| Formula | Space group | Functional | Remark | Mixing energy relative to Th and Sc in the Fm-3m structure [meV/atom] |
|---|---|---|---|---|
| ScTh | P4/mmm | PET-MAD-S 1.6 (machine-learned potential) | doubtful: the cell and its end members may not have kept one structure | -45.52 |